Simulation summary

crystal; case; method; Cu interstitial migration barrier [eV]
α-GaPO4; ion: Cu, by: interstitial, directions: 1; r²SCAN (on a learned potential's structures, which DFT didn't relax again where its forces were small, with any size correction from that potential's own relaxations); 0.21